{"compound": "Al9Co3Si", "space_group": "P63/mmc", "method": "r2SCAN", "colour CIELAB (L*)": 81, "colour CIELAB (a*)": 0.00, "colour CIELAB (b*)": 3, "colour CIELAB (C*)": 3}
{"compound": "ordered Ta4.5Nb0.5Se0.5S1.5", "space_group": "P4mm", "method": "r2SCAN+rVV10", "states at the Fermi level per eV per atom of its element (Ta 5d)": 0.55, "states at the Fermi level per eV per atom of its element (Nb 4d)": 0.70, "states at the Fermi level per eV per atom of its element (Se 4p)": 0.10, "states at the Fermi level per eV per atom of its element (S 3p)": 0.093}
{"compound": "C18H16N2", "space_group": "P-1", "method": "r2SCAN+rVV10", "electron mass (at 21° from [10−1]) [m_e]": 1.5, "electron mass (at 30° from [101]) [m_e]": 3.2, "electron mass (at 13° from b) [m_e]": 9.3}
{"compound": "Cr2Sr3O6", "space_group": "I4/mmm", "method": "HSE06", "sizes of the largest moments within atomic spheres (Cr) [μB]": 2.33}